Simulation summary

DFT (r2SCAN) predicts that CSbSc3 (Cmmm) has a density of electronic states at εF of 0.50 per eV per atom.

DFT (r2SCAN) predicts that GeHfTi2 (Cmcm) has a density of electronic states at εF of 0.69 per eV per atom.

DFT (r2SCAN) predicts that La2P4PtRh3 (P-4m2) has a density of electronic states at εF of 0.45 per eV per atom.

DFT (r2SCAN) gives V5MoSb2 (P-4m2) a density of electronic states at εF of 0.49 per eV per atom.

DFT (r2SCAN) gives Ga12ScY3 (P4/mmm) a density of electronic states at εF of 0.42 per eV per atom.

DFT (r2SCAN) gives CrNb3Ta4 (P4/mmm) a density of electronic states at εF of 1.18 per eV per atom.

DFT (r2SCAN) predicts that Y4Pd2Zn5 (P2/m) has a density of electronic states at εF of 0.58 per eV per atom.

DFT (r2SCAN) gives IrPt3Sb8 (R-3) a density of electronic states at εF of 0.30 per eV per atom.

DFT (r2SCAN) gives AgMg4Y (Pmma) a density of electronic states at εF of 0.49 per eV per atom.

DFT (r2SCAN) gives pentatitanium trisilicide (P6_3/mcm) a density of electronic states at εF of 0.49 per eV per atom.

DFT (r2SCAN) predicts that Ga3Mg4Zn (P4/mmm) has a density of electronic states at εF of 0.32 per eV per atom.

DFT (r2SCAN) gives Ge4Ir3Mg2Ni (P-4m2) a density of electronic states at εF of 0.41 per eV per atom.

DFT (r2SCAN) predicts that InY2Zn (Fm-3m) has a density of electronic states at εF of 0.68 per eV per atom.

DFT (r2SCAN) gives Ca5Ga7Rh12 (R-3m) a density of electronic states at εF of 0.55 per eV per atom.

DFT (r2SCAN) gives AuGaNi4 (C2/m) a density of electronic states at εF of 0.96 per eV per atom.

DFT (r2SCAN) predicts that Co2La7Sn3 (Cmmm) has a density of electronic states at εF of 0.44 per eV per atom.